Calculated properties

Crystal, Symmetry, Case, Method, Remark, Result
"aqueous conversion of [Cd(C2H5O7P2)(H2O)4]⁻ (octahedral, singlet, ligand bound by 2 phosphoryl O, protonated at alcohol O and phosphoryl O) to [Cd(C2H5O7P2)(H2O)3]⁻ (trigonal bipyramidal, singlet, ligand bound by 2 phosphoryl O, protonated at alcohol O and phosphoryl O)", -, "balanced by liquid water; ligand, in any protonation state: 1-hydroxyethane-1,1-diphosphonate", r2SCAN-D4/SMD//B3LYP-D4 with no outer waters, not checked against measurements, ΔG°(25 °C) 14.6 kJ/mol
first transition state in the aqueous cleavage of the Si-N bond of Si(NHSiH3)2(OH)-NHSiH3 (a cluster model of silicon nitride) by acetic acid, -, "3 further explicit waters, etchant at 1 mol/L, associative path; at this point: Si-O forms", B3LYP-D4/C-PCM, -, length of the Si–N bond to the leaving group 1.867 Å; magnitude of the unstable-mode frequency 65 1/cm; forming Si–O bond distance 2.677 Å; angle of the bond being formed to the leaving-group bond 177 deg
non-crystalline In–Ga–Zn oxide with [In]:[Ga]:[Zn] = 10:1:1, -, "O atom (bonded to 1 In, 1 Ga and 1 Zn; to 2 In, 1 Ga and 1 Zn without the defect; 2.29 Å from the defect) at an O vacancy with one H 3.3 Å away (charge -1; as H on metal; the missing O was bonded to 2 Ga and 1 Zn; the metals nearest to the vacant site are Ga at 1.6 Å, In at 2.0 Å, Ga at 2.2 Å, Zn at 3.3 Å and In at 3.7 Å)", r²SCAN, "not checked against measurements; a learned potential made the glass; it may ionize in a larger cell; metals trap two of the electrons, and in HSE06 such forms are almost never as stable as charge +1; includes a lasting rearrangement of the glass; without the cell's charged background, about 0.2 eV higher per unit of positive charge; with the core hole its sign may differ", "initial-state O 1s binding energy relative to the average for oxygen in the defect-free film 0.08 eV; O 1s binding energy shift without final-state effects, relative to the same atom in the absence of the defect 0.15 eV"
atomic O adsorbed on Al-terminated Ni2Al3(10-11), -, -, rev-vdW-DF2, -, minimum bond length from adsorbed-species oxygen to surface aluminum 1.86 Å
Ge(110) with a monolayer of H (one on each outermost Ge atom), -, "etch step (*Ge)(*GeH)2Ge(OH) + HF(g) → (*GeH)2GeF(OH) + *GeH (HF breaking the Ge-Ge back bond), in-plane cell area of 1.36 nm²", HSE06-D3(BJ)//r2SCAN+rVV10, not checked against measurements, reactant adsorption energy (negative if bound) -0.53 eV; reaction energy from separated reactants to product 0.15 eV
polar Pca2_1 ZrO₂(001) slab between the (111) faces of two palladium electrodes shorted together, -, "MFM stack with abrupt interfaces, single-domain FE of 8 cation layers, FCC palladium strained to the FE lattice, P counted from nonpolar cubic fluorite", LDA on r2SCAN+rVV10 geometries, the same calculation in r2SCAN+rVV10 missed its lab check; the electrode is strained by up to 5.9%; includes any change in the interface's bonding, change in the interfacial barrier E_C − E_F on ferroelectric switching (P away from minus toward the electrode) -0.64 eV
Zr(cyclo[CCHCHCHCH])Cl3 adsorbed on Al-terminated D023-ZrAl3(110), -, -, rev-vdW-DF2, this method missed its lab check, "E_form using solid Zr and CH₄, HCl and H₂ gases as references -1.23 eV"
gaseous CrI3, -, name: chromium triiodide, binary-encounter-Bethe (BEB) theory on G0W0 levels//ωB97X-D3(BJ), not checked against measurements, peak value of the total electron ionisation cross-section Q_ion 19.7 Å²; electron kinetic energy at the ionisation cross-section peak (E_peak) 58 eV
amorphous Si3N4 with 4.3 NH2 and 4.3 NH per nm², -, "reaction NH2* + H2O2 → OOH* + NH3 (surface group's replacement), simulation cell of area 1.16 nm²", transition-state theory on rev-vdW-DF2//r2SCAN+rVV10, not checked against measurements; its edge-sharing tetrahedra may be unusually reactive; one patch of a glass that a learned potential made, base-10 logarithm of the forward reaction rate (s⁻¹ per vacant site) for the gaseous reactant at 1 Torr and 200 °C -1.2; base-10 logarithm of the forward reaction rate (s⁻¹ per vacant site) for the gaseous reactant at 1 Torr and 300 °C -1.0; base-10 logarithm of the forward reaction rate (s⁻¹ per vacant site) for the gaseous reactant at 1 Torr and 400 °C -0.8; log_10 k(100 °C) for barrier crossing by the adsorbed reactant (k in s⁻¹) -2.3; log_10 k(200 °C) for barrier crossing by the adsorbed reactant (k in s⁻¹) 0.7; log_10 k(300 °C) for barrier crossing by the adsorbed reactant (k in s⁻¹) 2.6
"loss of one H atom from adsorbed Si₃H₈ to the Si/Ti-terminated Ti₅Si₃(0001) surface, leaving SiH₃SiHSiH₃* and H*", -, -, harmonic transition-state theory on rev-vdW-DF2, this method missed its lab check on barriers; the program warned about an electronic state; it probably has a faster way to split, "log10 k_f(200 °C) in s⁻¹ 10.4; log10 k_f(300 °C) in s⁻¹ 10.9; log10 k_f(400 °C) in s⁻¹ 11.2; common logarithm of the rate constant of the back reaction in s⁻¹ per site, at 300 °C and unit coverages -2.7; common logarithm of the reaction probability per molecule striking the surface from the gas at 300 °C 0.0"
reaction NiO(tmeda)* → NiO* + tmeda* on Ni(111), -, tmeda: tetramethylethylenediamine, RPBE//rev-vdW-DF2, this method puts whole depositions too far uphill, ΔE of reaction with adsorbates at infinite separation 1.65 eV
non-crystalline In–Ga–Zn oxide with [In]:[Ga]:[Zn] = 2:3:1, -, "O atom (bonded to 3 In and 1 Ga at 1.95 to 2.32 Å), quenched, defect-free, sample ID 4", r²SCAN, "such values missed their lab check; a learned potential made the glass; the sign means little, as η is near 1", nuclear quadrupole coupling constant C_Q of ¹⁷O 3.36 MHz; electric-field-gradient (EFG) asymmetry η 1
amorphous indium-gallium oxide (3:1 In:Ga), -, "In atom (bonded to 6 O; 3.96 Å from the defect) at interstitial H (charge -1; as H on metal; nearest metals Ga at 1.7 Å, In at 2.0 Å, Ga at 2.6 Å, In at 3.6 Å and Ga at 3.7 Å)", LAK on r2SCAN geometries, "such values missed their lab check, which had only other elements; a learned potential made the glass; usually not the lowest form at this charge", ¹¹⁵In nuclear quadrupole coupling constant (C_Q) -170 MHz
non-crystalline In–Ga–Zn oxide with [In]:[Ga]:[Zn] = 5:1:6, -, "Zn atom (bonded to 5 O at 1.92 to 2.40 Å), quenched, defect-free, sample ID 7", r²SCAN, "such values missed their lab check; a learned potential made the glass; the sign means little, as η is near 1", C_Q(⁶⁷Zn) 11.3 MHz; electric-field-gradient (EFG) asymmetry η 0.98
amorphous indium-gallium oxide (1:5 In:Ga), -, "O atom (bonded to 2 Ga; 3.20 Å from the defect) at an O vacancy holding two H (charge 0; as two H on metals; the missing O was bonded to 3 Ga; nearest metals Ga at 1.9 Å, Ga at 1.9 Å, Ga at 2.1 Å, Ga at 3.1 Å and Ga at 3.6 Å)", LAK on r2SCAN geometries, such values missed their lab check; a learned potential made the glass, nuclear quadrupole coupling constant C_Q of ¹⁷O 5.55 MHz
zinc-blende gallium arsenide, -, "point defect Irᵢ, charge +2, spin 1/2, about Cs symmetry, nucleus: Ga with 4 As at 2.46 to 2.47 Å, 4.14 Å from the atom with the most spin", DD-PBE0 on HSE06 geometries, -, site spin magnetisation (Voronoi-cell integration) 0.020 electrons
Si substituting for Ti at the coincidence interface of C54 TiSi₂(001) with N-terminated wurtzite AlN(0001̄), -, "area per antisite 0.79 nm², commensurate at 4:9 surface cells, twist angle of 0.1°, in-plane strains of 2.5% and 1.9% in AlN, lattice axes labelled a < b < c", PBEsol, "not checked against measurements; an idealized interface, with no sites tried inside the AlN", solute segregation energy to the energetically preferred site from a substitutional site in bulk TiSi₂ (negative if bound) -2.82 eV
F-decorated As vacancy near the Al₂O₃ interface on the Ga-terminated GaAs(001) surface, -, "1.7 Å from interface 1 into the GaAs, whose upper (001) face is cation-terminated and abuts Al₂O₃", HISS, one site in one model; includes a wider rearrangement of the stack; its depth differs with its charge; the same calculation in HSE06 missed its lab check, +2/0 trap level above the GaAs valence band edge 0.42 eV; 0/-2 trap level above the GaAs valence band edge 1.41 eV
reaction Rh(EtCp)(chd)* → Rh(chd)* + (EtCp)* on Rh(211) precovered with 11.2 H per nm², -, "1.78 nm² cell, chd: 1,3-cyclohexadiene", harmonic transition-state theory on rev-vdW-DF2, "this method missed its lab check on clean surfaces' barriers; the saddle has no imaginary mode on a rigid slab; an earlier saddle may be higher; may be too fast, as any rise to the separated fragments isn't counted", log10 k_f(200 °C) in s⁻¹ 11.4; log10 k_f(300 °C) in s⁻¹ 11.7; log10 k_f(400 °C) in s⁻¹ 11.9; log10 of the unblocked reaction probability per gas-surface encounter at 300 °C (no blocking by the layer) 0.0
am-Ga₂O₃, -, "Ga atom (bonded to 5 O; to 4 O without the defect; 3.89 Å from the defect) at an O vacancy (charge +2; the missing O was bonded to 3 Ga; nearest metals Ga at 2.4 Å, Ga at 2.7 Å, Ga at 2.8 Å, Ga at 3.0 Å and Ga at 3.0 Å)", HSE06 on r2SCAN geometries, such values missed their lab check; a learned potential made the glass, quadrupole interaction constant C_Q of the ⁷¹Ga nucleus 14.9 MHz
carbon, Fd3̄m, "(Be_C + Al_C) complex, charge 0, spin 1/2, about Cs symmetry, nucleus: Al with 6 C at 1.87 to 2.22 Å and 1 Be at 1.94 Å, part of the defect, 1.97 Å from the atom with the most spin", PBEsol on HSE06 geometries, -, site spin magnetisation (Voronoi-cell integration) 0.048 electrons
V_As near the interface of coherently strained Al₀.₂₅Ga₀.₇₅As on GaAs(001), -, "depth in Al₀.₂₅Ga₀.₇₅As = 2.1 Å relative to interface 1, first-shell neighbours 1×Al, 3×Ga", TASK, one site in one model; a metastable level in HSE06; not converged with the cell's size; the same calculation in HSE06 missed its lab check, 0/-1 trap level above the GaAs valence band edge 0.56 eV; -1/-2 trap level above the GaAs valence band edge 1.10 eV; -2/-3 trap level above the GaAs valence band edge 1.05 eV
zinc-blende Si₀.₅Ge₀.₅, F4̄3m, "(P_Si + P_Ge) complex, an ordered alloy, charge +1, spin 1/2, about C3v symmetry, nucleus: P with 3 Si at 2.30 Å, part of the defect, 2.68 Å from the atom with the most spin", HSE06, the isotropic part lacks core polarization, ³¹P isotropic hyperfine interaction a_iso 875 MHz; ³¹P anisotropic hyperfine coupling constant b (A∥ = a + 2b) 91.6 MHz
"bare tetragonal W₂N(001), of the β-Mo₂N type", -, "ordered monolayer of the amine C8H19N (R-NH2 → RNH2*, R = octyl), areal density 5.46 nm⁻², 1-molecule supercell", BEEF-vdW on rev-vdW-DF2 geometries, "this kind of calculation missed its lab check; such changes were mostly too negative; its size may be too small, as electrons can leak through the layer", work function change upon coating -2.31 eV